First-principles data

| formula | symmetry | system | method | remark | E_surf [J m⁻²] |
|---|---|---|---|---|---|
| orthorhombic CuSe2(010) surface | - | thickness t = 9.2 Å | DFT (PBE) | doubtful: it includes the strain energy of another functional's geometry | 0.05 |
| AuCoSi2(100) surface | Pmn2_1, #31 | thickness t = 3.5 Å | PET-OMat-S (machine-learned potential) | - | 1.04 |
| Zr2Si | I4/mcm | (101) surface, 6.2 Å film | PET-MAD-S 1.6 (machine-learned potential) | - | 2.03 |
| ordered PbS0.5Se0.5(100) surface | P4/nmm, #129 | thickness t = 6.4 Å | DFT (r2SCAN) | - | 0.48 |
| TaN(11-20) surface | P-6m2, #187 | thickness t = 8.7 Å | DFT (LDA) | - | 3.65 |
| ScNbSi2 | Pmc21 | (010) surface, 5.2 Å film | DFT (r2SCAN) | - | 2.04 |
| ordered Hf0.5Ti0.5O2(010) surface | P2_1/m, #11 | thickness t = 7.3 Å | DFT (PBE) | - | 0.48 |
| GaInS2Te(010) surface | Imm2, #44 | thickness t = 15.0 Å | SevenNet-0 (machine-learned potential) | - | 0.32 |